Crystal	Case	Method	Remark	Reaction energy for initial slab + free projectile → relaxed slab + outgoing species at rest [eV]
hydroxylated monoclinic HfO2(-111), with 2.3 terminal OH and 2.3 bridging OH per nm², after adding 6.1 HF per nm²	one impact of a neutral 25 eV Ar atom, θ = 0°, impact point 0.1 Å from the uppermost Hf atom, impact parameters 1.56 Å and 1.62 Å to two H atoms at +0.9 Å and +0.8 Å relative to the top, T_s = 0 K	r2SCAN	not checked against measurements; a longer run might end differently; one trajectory, not a mean	4.16